First-principles data

## InGa4AlN6 (space group R3, no. 146)
PET-OMat-S+D3(BJ) (machine-learned potential) results
volume: 11.9 Å³/atom